First-principles data

Task: estimate the r2SCAN+rVV10 result for NdSbTe (P4/nmm) (remark: 4f moments left out).
Answer: net moment 0.00 μB per atom

Task: estimate the r2SCAN meta-GGA result for Zn18GaHf5Zr15N40 (P1).
Answer: density 6.91 g/cm³, cohesive energy 5.40 eV/atom and states at Fermi level 0.138 per eV per atom

Q: What does r2SCAN meta-GGA give for Ta21Au2C7S28 (R3)?
A: The density is 7.44 g/cm³, the energy above competing phases is 33 meV/atom, the cohesive energy is 6.40 eV/atom and the states at Fermi level is 0.28 per eV per atom.

Q: What does DFT (PBEsol) give for Al3Sc5Ba2O2 (I4/mmm)?
A: The shear modulus is 31 GPa and the Young's modulus is 74 GPa.

Task: estimate the HSE06 hybrid DFT result for CuSiAsS (Pmn21).
Answer: calculated band gap 1.33 eV

Q: What does r2SCAN meta-GGA give for Al4Hg (P21/m)?
A: The density is 5.70 g/cm³, the cohesive energy is 2.93 eV/atom and the states at Fermi level is 0.35 per eV per atom.

Q: What does HSE06+D3 give for Mo2KO4F5 (Pmn21)?
A: The calculated band gap is 4.49 eV.

Q: What does r2SCAN+rVV10 give for a W3CsTe3(10-10) slab (P63/m)?
A: The surface energy is 0.27 J/m².